DFT results

We ran harmonic transition-state theory on optB88-vdW//rev-vdW-DF2 on the reaction BH3* → BH2* + H* on Mo(321) precovered with 3.6 N(CH3)2 per nm² (1.11 nm² cell) (remark: the same calculation in rev-vdW-DF2 missed its lab check on clean surfaces' barriers; the layer rearranges into a higher form than its reference, and a lower one may exist) and found that its log10 of the backward rate constant in s⁻¹ (300 °C, per site at unit coverages) is 7.9.

When the reaction Al(EtCp)* → Al* + (EtCp)* on Al-terminated NiAl(100) is calculated with harmonic transition-state theory on rev-vdW-DF2 (remark: this method missed its lab check on barriers; the barrier may be far too high, as the path may not begin at the reactant's lowest pose), the log10 of the backward rate constant in s⁻¹ (300 °C, per site at unit coverages) is -0.5 and the log10 of the reaction probability per collision from the gas (300 °C) is 0.0.